Simulation summary

gas-phase silylation TS for AlF3 + SiH4 → Al(SiH3)F2 + HF, singlet reaction channel by ωB97X-D3(BJ) -> Al-F distance (breaking bond) 1.86 Å, Al-F Mayer bond order (breaking bond) 0.56, H-Si distance (breaking bond) 2.05 Å, H-Si Mayer bond order (breaking bond) 0.27, Al-Si distance (forming bond) 2.54 Å, Al-Si Mayer bond order (forming bond) 0.68
pre-reactive complex for gas-phase ligand exchange between IrF6 and AlCl3 to form IrClF5 and AlCl2F, quartet spin state by ωB97X-D3(BJ) -> Al-F distance (bond that the reaction forms) 1.82 Å, Al-F Mayer bond order (bond that the reaction forms) 0.65
activated complex through which IrF6 and Al(CH3)2Cl exchange ligands in the gas phase to form IrClF5 and Al(CH3)2F, quartet path by ωB97X-D3(BJ) -> Al-F distance (forming bond) 1.68 Å, Al-F Mayer bond order (forming bond) 0.96
activated complex through which SiF4 and Al(CH3)2Cl exchange ligands in the gas phase to form SiClF3 and Al(CH3)2F, spin multiplicity 1, reaction step 2/2 by ωB97X-D3(BJ) -> Al-F distance (bond that the reaction forms) 1.71 Å, Al-F Mayer bond order (bond that the reaction forms) 0.85
gaseous AlFI, name: fluoroiodoaluminium by ωB97X-D3(BJ) -> Al-F distance 1.655 Å, Al-I distance 2.464 Å, F-Al-I angle 118 degrees
ligand-exchange intermediate for TaF5(g) + AlH(CH3)2(g) → TaHF4(g) + Al(CH3)2F(g), singlet spin state, old bonds retained alongside the new by ωB97X-D3(BJ) -> Al-F distance (bond that the reaction forms) 1.84 Å, Al-F Mayer bond order (bond that the reaction forms) 0.54
product complex for the gas-phase ligand-exchange reaction PtF6 + AlH(CH3)2 → PtHF5 + Al(CH3)2F, on the triplet surface by ωB97X-D3(BJ) -> Al-F distance (bond that the reaction forms) 1.65 Å, Al-F Mayer bond order (bond that the reaction forms) 1.12
gaseous AlF2Br⁺, doublet, cation of: bromodifluoroaluminium by ωB97X-D3(BJ) -> Al-F distance (center to ligand) 1.608 Å, Al-Br distance 2.414 Å, smallest Br-Al-F angle 106 degrees, largest Br-Al-F angle 107 degrees, F-Al-F angle 147 degrees
product complex for the gas-phase ligand-exchange reaction NbF5 + AlH3 → NbHF4 + AlH2F, multiplicity: singlet by ωB97X-D3(BJ) -> Al-F distance (bond that the reaction forms) 1.65 Å, Al-F Mayer bond order (bond that the reaction forms) 1.11
pre-reactive complex for gas-phase ligand exchange between AlF3 and AlH(CH3)2 to form AlHF2 and Al(CH3)2F, multiplicity: singlet by ωB97X-D3(BJ) -> Al-F distance (bond that the reaction breaks) 1.78 Å, Al-F Mayer bond order (bond that the reaction breaks) 0.63, Al-H distance (bond that the reaction breaks) 1.58 Å, Al-H Mayer bond order (bond that the reaction breaks) 0.96, Al-H distance (bond that the reaction forms) 3.70 Å, Al-H Mayer bond order (bond that the reaction forms) 0.00
product complex for the gas-phase ligand-exchange reaction ZrF4 + Al(C2H5)3 → Zr(C2H5)F3 + Al(C2H5)2F, multiplicity: singlet by ωB97X-D3(BJ) -> Al-F distance (bond that the reaction forms) 1.82 Å, Al-F Mayer bond order (bond that the reaction forms) 0.59
ligand-exchange intermediate for AlF3(g) + Al(C2H5)3(g) → Al(C2H5)F2(g) + Al(C2H5)2F(g), singlet spin state, old bonds retained alongside the new by ωB97X-D3(BJ) -> Al-F distance (bond that the reaction breaks) 1.79 Å, Al-F Mayer bond order (bond that the reaction breaks) 0.63, Al-C distance (bond that the reaction breaks) 2.22 Å, Al-C Mayer bond order (bond that the reaction breaks) 0.51, Al-C distance (bond that the reaction forms) 2.04 Å, Al-C Mayer bond order (bond that the reaction forms) 0.72
pre-reactive complex for gas-phase ligand exchange between MoO2F2 and AlH(CH3)2 to form MoH(O)2F and Al(CH3)2F, multiplicity: singlet by ωB97X-D3(BJ) -> Al-F distance (bond that the reaction forms) 3.81 Å, Al-F Mayer bond order (bond that the reaction forms) 0.00
the product complex of the gas-phase ligand exchange TaF5 + AlH(CH3)2 → TaHF4 + Al(CH3)2F, singlet by ωB97X-D3(BJ) -> Al-F distance (bond that the reaction forms) 1.85 Å, Al-F Mayer bond order (bond that the reaction forms) 0.51
activated complex through which MoOF4 and Al(CH3)3 exchange ligands in the gas phase to form MoO(CH3)F3 and Al(CH3)2F, spin multiplicity 1, reaction step 2/2 by ωB97X-D3(BJ) -> Al-F distance (bond that the reaction forms) 1.71 Å, Al-F Mayer bond order (bond that the reaction forms) 0.79
pre-reactive complex for gas-phase ligand exchange between PtF6 and AlCl3 to form PtClF5 and AlCl2F, on the triplet surface by ωB97X-D3(BJ) -> Al-F distance (bond that the reaction forms) 1.78 Å, Al-F Mayer bond order (bond that the reaction forms) 0.77
activated complex through which SiF4 and AlH(CH3)2 exchange ligands in the gas phase to form SiHF3 and Al(CH3)2F, spin multiplicity 1, reaction step 1/2 by ωB97X-D3(BJ) -> Al-F distance (bond that the reaction forms) 2.18 Å, Al-F Mayer bond order (bond that the reaction forms) 0.19
product complex for the gas-phase ligand-exchange reaction PtF6 + Al(CH3)3 → Pt(CH3)F5 + Al(CH3)2F, on the triplet surface by ωB97X-D3(BJ) -> Al-F distance (bond that the reaction forms) 1.65 Å, Al-F Mayer bond order (bond that the reaction forms) 1.12
the transition state of the gas-phase ligand exchange WF6 + Al(N(CH3)2)3 → W(N(CH3)2)F5 + Al(N(CH3)2)2F, singlet path, step 2 of 2 by ωB97X-D3(BJ) -> Al-F distance (bond that the reaction forms) 1.78 Å, Al-F Mayer bond order (bond that the reaction forms) 0.66
product complex for the gas-phase ligand-exchange reaction ZrF4 + AlI3 → ZrF3I + AlFI2, multiplicity: singlet by ωB97X-D3(BJ) -> Al-F distance (bond that the reaction forms) 1.79 Å, Al-F Mayer bond order (bond that the reaction forms) 0.66
the product complex of the gas-phase ligand exchange GaF3 + Al(CH3)2Cl → GaClF2 + Al(CH3)2F, singlet by ωB97X-D3(BJ) -> Al-F distance (bond that the reaction forms) 1.86 Å, Al-F Mayer bond order (bond that the reaction forms) 0.55
product complex for the gas-phase ligand-exchange reaction RhF6 + AlH3 → RhHF5 + AlH2F, quartet spin state by ωB97X-D3(BJ) -> Al-F distance (bond that the reaction forms) 1.65 Å, Al-F Mayer bond order (bond that the reaction forms) 1.11
the reactant complex of the gas-phase protolysis AlF3 + H2O2 → Al(OOH)F2 + HF, singlet by ωB97X-D3(BJ) -> Al-F distance (bond that the reaction breaks) 1.68 Å, Al-F Mayer bond order (bond that the reaction breaks) 0.98, H-O distance (bond that the reaction breaks) 0.99 Å, H-O Mayer bond order (bond that the reaction breaks) 0.92, Al-O distance (bond that the reaction forms) 1.96 Å, Al-O Mayer bond order (bond that the reaction forms) 0.57
gaseous AlFI2 by PBE0-D3(BJ) -> Al-F distance (centre to ligand) 1.638 Å, Al-I distance (centre to ligand) 2.44 Å, intrinsic atomic orbital charge on the central Al 0.93 e, Bader charge on the central Al 2.31 e